DFT results

At the DFT-r2SCAN level, ordered Hg0.5Zn0.5S0.5Se0.5 (space group P3m1, No. 156) (remark: without LO-TO splitting) shows a highest phonon wavenumber at q = 0 (without LO–TO splitting) of 296 1/cm.
At the PET-OMat-S (machine-learned potential) level, Pb2SSe (space group P3m1) (remark: without LO-TO splitting) shows a highest phonon wavenumber at q = 0 (without LO–TO splitting) of 150 1/cm.